formula & space group & theory & result \\
\hline
Li$_{5}$AlS$_{4}$ & No. 11 & r²SCAN & vibrational free energy at 50 K 50 meV per atom; vibrational free energy at 100 K 49 meV per atom; vibrational free energy at 200 K 38 meV per atom; vibrational free energy at 298 K 18 meV per atom; vibrational free energy at 600 K -82 meV per atom; vibrational free energy at 1000 K -272 meV per atom \\
ZnAlVO$_{4}$ & No. 74 & r²SCAN+U & rms vibrational amplitude of V in the a direction at 298 K 0.061 Å; square root of the b-axis mean-square displacement of V at 298 K 0.058 Å; 298 K rms displacement ⟨u_c²⟩^(1/2) of vanadium atoms 0.056 Å; rms vibrational amplitude of O in the a direction at 298 K 0.065 Å; square root of the b-axis mean-square displacement of O at 298 K 0.068 Å; 298 K rms displacement ⟨u_c²⟩^(1/2) of oxygen atoms 0.068 Å \\